Computed values

We ran PBEsol on K2BeGeTe4 (No. 82) (+3% biaxial strain in the (001) plane, other dimensions held) and found that its energy relative to the unstrained cell is 11.25 meV/atom and its mean in-plane stress, positive in tension is 1.686 GPa.
When BaCu2GeS3Se (No. 1) (+1% biaxial strain in the (100) plane) is calculated with PBEsol, the energy relative to the unstrained cell is 1.166 meV/atom and the mean in-plane stress, positive in tension is 0.829 GPa.
When Rh2PtNiAl4 (No. 166) (+3% shear strain between [1-100] and [0001]) is calculated with MACE-MPA-0 (machine-learned potential), the energy relative to the unstrained cell is 1.734 meV/atom and the shear stress is 1.395 GPa.
We ran PBEsol on Rb2HfBr4I2 (No. 12) (-2.4% uniaxial strain along [010]) and found that its energy relative to the unstrained cell is 1.197 meV/atom and its uniaxial stress, positive in tension is -0.463 GPa.
When InS (Pnnm) (+0.5% biaxial strain in the (001) plane) is calculated with r2SCAN, the energy relative to the unstrained cell is 0.335 meV/atom and the mean in-plane stress, positive in tension is 0.426 GPa.
When BeMg3SeTeS2 (No. 8) (-1.6% uniaxial strain along [010]) is calculated with r2SCAN, the energy relative to the unstrained cell is 1.220 meV/atom and the uniaxial stress, positive in tension is -1.045 GPa.
We ran r²SCAN+D3(BJ) on Sb2SnSe5 (No. 1) (-0.8% biaxial strain in the (001) plane) and found that its energy relative to the unstrained cell is 0.266 meV/atom and its mean in-plane stress, positive in tension is -0.169 GPa.
We ran MACE-MPA-0 (machine-learned potential) on Bi2O2Te (No. 139) (+1.6% biaxial strain in the (110) plane) and found that its energy relative to the unstrained cell is 4.987 meV/atom and its mean in-plane stress, positive in tension is 2.342 GPa.
When wurtzite InN (No. 186) (-0.8% uniaxial strain along [11-20]) is calculated with PET-MAD-S 1.6 (machine-learned potential), the energy relative to the unstrained cell is 0.453 meV/atom and the uniaxial stress, positive in tension is -1.207 GPa.
When PbHfO3 (No. 160) (-2.25% biaxial strain in the (0001) plane, other dimensions held) is calculated with PET-OMat-S+D3(BJ) (machine-learned potential), the energy relative to the unstrained cell is 17.04 meV/atom and the mean in-plane stress, positive in tension is -8.908 GPa.
We ran r2SCAN on CaMg3Se4 (Cm) (-1.2% uniaxial strain along [010]) and found that its energy relative to the unstrained cell is 0.507 meV/atom and its uniaxial stress, positive in tension is -0.480 GPa.
When Ga2AsSb (No. 115) (+2.25% biaxial strain in the (001) plane) is calculated with r2SCAN, the energy relative to the unstrained cell is 8.012 meV/atom and the mean in-plane stress, positive in tension is 2.197 GPa.